formula  system  functional  remark  Bader charge on the reacting Mo atom in the transition state [e]  Bader charge on the reacting C atom in the transition state [e]  Bader charge on the reacting H atom in the transition state [e]
bare (110) face of molybdenum  reaction Zr(NMe2)4 → C8H23N4Zr* + H* (by C-H scission; Zr(NMe2)4 = tetrakis(dimethylamido)zirconium), 1.12 nm² cell  r²SCAN+rVV10  crowded by its periodic images  0.05  0.18  -0.18